Calculated properties

compound & space group & method & result \\
\hline
cubic Cu$_3$NaSe$_4$Ti & P$\bar{4}$3m, No. 215 & r2SCAN meta-GGA & field gradient Vzz (Se) -10.2 ×10²¹ V/m²; field gradient's asymmetry (Se) 0.00 \\
trigonal Ga$_5$O$_{14}$Y$_3$Zr & P321, No. 150 & r2SCAN meta-GGA & field gradient Vzz (Y) 6.90 ×10²¹ V/m²; field gradient's asymmetry (Y) 0.86; field gradient Vzz (Zr) -7.29 ×10²¹ V/m²; field gradient's asymmetry (Zr) 0.00; quadrupole coupling size (Zr) 31.0 MHz; highest NQR line (Zr) 9.31 MHz \\